First-principles data

Formula; Space group; System; Method; Remark; Result
amorphous TiSi2O6; -; one HCl molecule; rev-vdW-DF2 on r2SCAN+rVV10 geometries; "not checked against measurements; a learned potential made the glass; for the intact gas, which may also react with the glass; in some cells counted from a lower form of the glass"; "median permeation barrier over 5 cells (highest point on the lowest-barrier path through the glass, relative to the free gas) 1.43 eV; median E_a for diffusion (highest transition state on the easiest route through the glass vs. the most stable site, n = 5 cells) 1.92 eV"
reaction Co(EtCp)2(g) + 28/3 O3(g) → Co(s) + 14 CO2(g) + 9 H2(g); -; -; ωB97M(2) with measured sublimation enthalpies; the same calculation in ωB97M-V missed its lab check; heat of reaction at 298 K (ΔH) -73.88 eV
model 4 of a 4H-SiC slab with SiO2-covered polar surfaces; -; "C atom (bonded to 1 C at 1.65 Å and 3 Si at 1.88 to 1.95 Å; 1.2 Å from the defect's centre; 1.3 Å into the 4H-SiC from the interface at the Si face (0001) of 4H-SiC) at a regular C-C bond with added 2 H (charge +2; 0.1 Å into the 4H-SiC from the interface at the Si face (0001) of 4H-SiC) in a stack"; PBEsol ΔSCF on HSE06 geometries; "atoms' shifts narrowly missed their lab check; one small model of the interface; a bond of the stack has broken; the named bond stays whole, and another breaks"; "ΔBE(C 1s) vs. the interior average of defect-free 4H-SiC 1.72 eV; initial-state contribution to the C 1s core-level shift relative to the mean line position inside defect-free 4H-SiC 1.67 eV; final-state shift ΔE_final(C 1s) vs. the mean line inside defect-free 4H-SiC 0.05 eV"
dinickel silicide; Pnma; Re solute, Δμ_i ≤ 0 and vacancy E_f ≥ 0 as the only bounds on the rich limits, no limits from other compounds; r2SCAN; this method missed its lab check; "activation energy for Ni-vacancy-mediated diffusion at equilibrium under Ni-rich conditions, referenced to the most stable site 2.84 eV; equilibrium E_a for Ni-vacancy-assisted diffusion from the ground-state site, Si-rich 2.05 eV"
GaP:Te (F-43m, [Te] = 1.5×10²¹ cm⁻³, 6.25% of the P sublattice); -; neutral dopants in a periodic supercell, undoped r2SCAN lattice parameters, without SOC; r2SCAN; "not checked against measurements; the sampled k-points may miss some valleys"; Fermi energy measured from the bottom of the conduction band in the dopant-free host with as many added electrons and a uniform neutralizing background 0.313 eV
CH2CHCH2* dissociation to CH2CHCH* + H* on the Si-terminated (011) surface of MnP-type RhSi, axes ordered b < a < c, with a precoverage of 10.1 Si per nm²; -; surface cell area 1.58 nm²; rev-vdW-DF2; "this method missed its lab check on clean surfaces' barriers; the surface itself rearranges; the search may have missed a lower arrangement of the layer"; "E_TS − E(separately adsorbed products) 2.15 eV; E_TS(covered) − E_TS(clean), both relative to the gas phase 0.59 eV"
atomic chlorine (one atom) on a freestanding monolayer h-BN nanosheet with a single N-site vacancy; -; inequivalent top and bottom sides of the relaxed defect, top assigned to one of them by convention; r2SCAN+rVV10; "r2SCAN+rVV10 missed the one such barrier measured; the atom probably desorbs more easily than it passes; assumes that the spin changes freely"; "barrier for passage through the layer for an atom arriving from above, measured from where it lands 5.22 eV; permeation barrier from below, referenced to the landing site 5.22 eV"
Ge_2Si≡Ge• defect near the interface of SiO2 on unstrained Si0.25Ge0.75(001); -; 0.5 Å into the Si0.25Ge0.75 from interface 2, total charge 0, reaction: Ge• + HCl → Ge-Cl + H; LC-ωPBE; "one path at one site in one model; a route with other bond changes is lower; not checked against measurements"; transition-state energy relative to the isolated neutral dangling bond and gas-phase HCl 1.51 eV
α-cristobalite SiO2(101) with a single-silanol density of 4.9 nm⁻²; -; "band of the Si-O stretch of O bonded to Ru and Si (mixed with the bend of CH bonded to two C and Ru; C-C stretch of CH bonded to two C and Ru; 2 modes per cell) at the reacting site before the step O-Ru(C5H5)* + H2O → O-Ru(OH)* + CpH (earlier: RuCp2 binds at O-H and loses Cp as CpH), cell area 1.6 nm²"; rev-vdW-DF2; -; average interatomic distance in the bonds that stretch 1.605 angstrom
amorphous In-Ga-Zn oxide (In:Ga:Zn = 1:1:4); -; O atom (neighbours Ga at 1.82 Å (which has 4 O), Zn at 1.88 Å (4 O), Zn at 1.96 Å (4 O)), defect-free, quenched sample 6, 1 eV broadening, energy scale calibrated to ZnO's measured peak; r2SCAN with a full core hole; "such values missed their lab check; a learned potential made the glass"; "rising-edge energy at 0.25 Mb in the O K-edge absorption spectrum 532.05 eV; center of mass of the O K-edge XAS spectrum between 528 and 548 eV 538.73 eV; 1st peak energy in O K-XANES (of 2 peaks) 534.4 eV; O K-edge photoabsorption peak location (no. 2 of 2) 537.4 eV"
amorphous In-Ga oxide (In:Ga = 3:1); -; O atom (bonded to 2 In and 1 Ga at 1.85 to 2.13 Å) (the lower in coupling of 2 such), defect-free, quenched sample 6; HSE06 on r2SCAN geometries; "such values missed their lab check; a learned potential made the glass"; ¹⁷O NMR quadrupolar coupling parameter C_Q 5.25 MHz
interstitial H defect in the near-interface region of an Al2O3/4H-SiC(0001) stack; -; 0.4 Å into the amorphous Al2O3 from interface 2, the C face, (000-1), of 4H-SiC against Al2O3, bonded to 1 C at charge +1, bonded to 1 C at charge -1; HSE06; "one site in one model; a metastable level; the H stays a proton, with its electrons on the stack's own atoms; this method missed its lab check; includes rebonding"; total mass-weighted displacement, +1/0 13.8 amu^½ Å